Mn2Fe9Co (space group P-6m2) by PBEsol+SOC (remark: not the ground state) => mean density of states in a window of roughly ±0.4 eV centred on EF 1.708 states/eV per atom, highest spin magnetic moment among all atomic sites 2.621 μ_B, maximum absolute local orbital moment 0.094 μ_B
Pt2AgTe3 (space group P-3m1), neutral Te interstitial, 36-atom cell, from the pure elements by r2SCAN+SOC (remark: doubtful: it includes the strain energy of another functional's geometry) => defect formation enthalpy ΔHf 0.67 eV
Mg₂GaHg₅Te₈ (space group No. 121), distant dopant pair by r2SCAN+D4 (remark: doubtful) => M_tot per cell 0.500 μ_B, highest spin magnetic moment among all atomic sites 0.115 μ_B
In₂Se (space group No. 164) by PET-MAD-S 1.6 (machine-learned potential) => volume 28.0 Å³/atom
Ti₃Rh₂NiGaAl₂ (space group No. 38), Nb-for-Ti substitution (site 1 of 2), 16.7% Nb-doped by optB86b-vdW => mean density of states in a window of roughly ±0.4 eV centred on EF 0.589 states/eV per atom
Hf₃ZrIn₃ (space group No. 176) by MACE-MPA-0 (machine-learned potential) => Hill shear modulus 32.10 GPa, aggregate Young's modulus Y (VRH) 85.74 GPa, C11 140.4 GPa, C12 68.91 GPa, C13 64.13 GPa, C33 112.6 GPa
Sc₃Ru₂NiSn₃ (space group No. 189) by DFT-PBEsol => B0 131 GPa
HgMgSeTe (space group No. 160), Cu-for-Hg substitution, substituted fraction x = 1/7 by SevenNet-l3i5 (machine-learned potential) => substitutional energy 0.23 eV
LiC₂HO₂ (space group No. 2), (0 1 0) surface, slab thickness = 4.7 Å by DFT (LDA) => conduction band minimum below the vacuum level 3.40 eV
CaCl₂ (space group No. 136), (1 0 1) surface, slab thickness = 13.9 Å by HSEsol => calculated smallest valence-to-conduction band gap at the same k-point 6.323 eV; vs expt.: bulk CaCl2 (Pnnm): band gap = 10.5 eV (single crystal, XPS and quantum yield)
CaY₄Rh₅ (space group No. 123), (1 0 1) surface, slab thickness = 10.0 Å by DFT-PBEsol => E_surf 1.86 J/m^2
SrSnS3 (space group Cmcm), Sb substituting for S (5-fold site), 1 in 18 by evGW0@r2SCAN => calculated widest band gap in the vicinity of the Fermi level 0.770 eV, calculated E_LUMO − E_HOMO 0.770 eV
KInH (space group No. 166), Ba-for-K substitution, substituted fraction x = 1/8 by DFT (LDA) (remark: doubtful: it includes the strain energy of another functional's geometry) => substitutional energy -0.30 eV
Cd₃Hg₃S₂Te₄ (space group No. 6) by DFT-r2SCAN => calculated E_LUMO − E_HOMO 0.000 eV
SrCoSeO₆ (space group No. 149), neutral vacant O site, 27-atom host supercell, chemical potentials taken from the elemental phases by DFT-r2SCAN (remark: doubtful: the reference from which the result counts may be unsound) => defect formation enthalpy ΔHf 1.17 eV
La₂Y₄Sn₃O₂ (space group No. 139) by MACE-MPA-0 (machine-learned potential) => B0 59 GPa